DFT results

1. WMoO₆ in P4mm, tetragonal: WC E_form -2.08 eV atom⁻¹